Computed values

transition-state theory on rev-vdW-DF2//r2SCAN+rVV10 (no better than guessing on published processes) predicts that the initial uptake of MoOF4 after the inhibitor (dimethylamino)trimethylsilane (100 Pa; a full layer wherever it stays) on bare Mo(110) surface relative to amorphous SiO₂ with 4.1 OH nm⁻² (precursor at 10 Pa) (remark: this method missed its lab check on sticking probabilities; first steps on ideal surfaces, not a film's selectivity; one patch of a glass that a learned potential made; the slab has a lower form; this approach missed its lab check on selectivity; uptake on Mo(110) may be too high) has a log10 of the uptake rate ratio of Mo(110) to SiO₂ at 250 °C of 13.9.